Mn7Sb2S10 [C2/m]
functional: PBEsol, on the structure from r2SCAN+rVV10
PBEsol high-frequency dielectric constant: 15.62

SrMn(CO3)2 [R-3]
functional: PBEsol, on the structure from r2SCAN+U
PBEsol high-frequency dielectric constant: 3.22

nickel niobate [P2_1/c]
functional: PBEsol, on the structure from r2SCAN+U
PBEsol high-frequency dielectric constant: 7.45

iron vanadate [P-1]
functional: PBEsol, on the structure from r2SCAN+U
PBEsol high-frequency dielectric constant: 15.83